{"compound": "*N2H4 + *Br → *NH2NH + *HBr on W(110)", "method": "harmonic transition-state theory on RPBE//rev-vdW-DF2", "remark": "a lower path, on which other bonds change too, may exist", "lg(k_f/s⁻¹) at 200 °C, site-normalised, unit coverages": -6.9, "lg(k_f/s⁻¹) at 300 °C, site-normalised, unit coverages": -3.2, "lg(k_f/s⁻¹) at 400 °C, site-normalised, unit coverages": -0.6, "lg(k_rev/s⁻¹) at 300 °C, site-normalised, unit coverages": 4.7}
{"compound": "rutile TiO2 with 1 Y for Ti and 1 P for Ti in 8 formula units", "system": "lowest arrangement found, stress-free, space group P1", "method": "DFT (PBEsol)", "remark": "not checked against measurements", "lowest zone-centre optical mode frequency (24-atom cell, LO–TO splitting neglected) [cm-1]": 69, "highest Γ-point optical phonon frequency (24-atom cell, without LO-TO splitting) [cm-1]": 1047}